{"compound": "MnNiCsCl6", "space_group": "#5", "method": "r2SCAN+U+rVV10", "hole mass along the a-axis [mₑ]": 7.8}
{"compound": "AgLaCaSe3", "space_group": "#63", "method": "r2SCAN+rVV10", "La-site V_zz [×10²¹ V/m²]": 4.25, "electric field gradient asymmetry η at the lanthanum nucleus": 0.07, "magnitude of e²qQ/h at the La site [MHz]": 21.2, "highest La NQR frequency [MHz]": 4.53}
{"compound": "V4Eu3LaO16", "space_group": "#21", "method": "r²SCAN", "nearest-neighbour V–O distance [Å]": 1.71, "nearest-neighbour Eu–O distance [Å]": 2.35, "nearest-neighbour La–O distance [Å]": 2.45}
{"compound": "Zr2TiPd4Sb4", "space_group": "I-42m", "method": "r²SCAN", "E_hull [meV per atom]": 6, "E_coh per atom [eV atom⁻¹]": 4.64, "D_calc [g/cm³]": 7.73, "formation enthalpy with spin-orbit coupling [eV atom⁻¹]": -0.764}
{"compound": "In3Pd2IrMg3", "space_group": "#189", "method": "r²SCAN", "spectral reflectance R(λ) at 450 nm [%]": 49, "spectral reflectance R(λ) at 550 nm [%]": 57, "spectral reflectance R(λ) at 633 nm [%]": 67, "spectral reflectance R(λ) at 650 nm [%]": 69}
{"compound": "CoMoW", "space_group": "#70", "method": "r²SCAN", "Co-site V_zz [×10²¹ V/m²]": 1.40, "electric field gradient asymmetry η at the cobalt nucleus": 0.69, "magnitude of e²qQ/h at the Co site [MHz]": 14.2, "highest Co NQR frequency [MHz]": 2.89}
{"compound": "Ca2GdSbO6", "space_group": "Pc", "method": "r²SCAN", "electron mass in a direction 4° away from the perpendicular to the b–c plane [mₑ]": 1.3, "electron effective mass along the b axis [mₑ]": 1.4, "electron effective mass m_e* at 4° from c [mₑ]": 1.4}
{"compound": "Ga3Ir2RuZr3", "space_group": "#189", "method": "r²SCAN", "enthalpy of formation [eV atom⁻¹]": -0.86}